* PdTe4 (P-1): rVV10 unit-cell parameter a 5.535 Å, b 7.109 Å, unit-cell edge length c 7.538 Å
* LaC₈(101̄1) surface (P6/mmm, No. 191), 6.3 Å thick film: r2SCAN+D3(BJ) electronic density of states near the Fermi level (within about 0.2 eV) 0.159 states/eV per atom
* Ca₂AuO₂Br(112̄0) surface (R3̄m, No. 166), 9.4 Å thick film: LDA (remark: doubtful: it includes the strain energy of another functional's geometry) surface energy σ 0.80 J/m²
* CaGeTe₂ (Pm, No. 6), germanium-site aluminum (Al_Ge), 1/8 substitution: r2SCAN total spin magnetic moment of the cell 1 μB, highest spin magnetic moment among all atomic sites 0.287 μB
* Mg₃Zn₄O₇ (Imm2, No. 44), neutral zinc vacancy (V_Zn) (site 1 of 2), 28-atom cell, chemical potentials of the pure elements: HSE06 (remark: doubtful: it includes the strain energy of another functional's geometry) defect formation energy 6.98 eV
* K₅HBr₄(001) surface (I4/mmm, No. 139), 16.0 Å thick film: optB88-vdW ionization potential 4.25 eV
* Na₂CoS₂ (Ibam, No. 72): r2SCAN electronic density of states near the Fermi level (within about 0.4 eV) 0.138 states/eV per atom, spin polarization ratio near the Fermi energy -87.95 %, highest spin magnetic moment among all atomic sites 2.393 μB
* CoPt₃Ni₃ (Imm2, No. 44): EAM (force field) modulus of rigidity (Hill average) 56.67 GPa, VRH Young's modulus 155.6 GPa, Poisson's ratio from the Hill-averaged bulk and shear moduli 0.373, longitudinal sound velocity vl (polycrystalline) 4.231 km s⁻¹, polycrystalline transverse sound velocity 1.906 km s⁻¹, Debye characteristic temperature from elastic data 275.9 K
* MgRhCo2C (P4/mmm): HSE06 (remark: doubtful: the run may have ended in a false, metastable or unconverged electronic or spin state) electronic density of states near the Fermi level (within about 0.4 eV) 0.275 states/eV per atom, spin polarization ratio near the Fermi energy -3.97 %, highest spin magnetic moment among all atomic sites 1.753 μB
* Na₂LiScCl₆ (R3, No. 146), neutral scandium vacancy (V_Sc), simulation box of 40 atoms: PBEsol total spin magnetic moment of the cell 3 μB, highest spin magnetic moment among all atomic sites 0.455 μB
* SrCa2N2 (P-3m1): HSE06 formation enthalpy -0.61 eV per atom
* MgCu₂(101̄0) surface (P6₃/mmc, No. 194), 8.5 Å thick film: r2SCAN+D3(BJ)-ATM surface energy σ 1.54 J/m²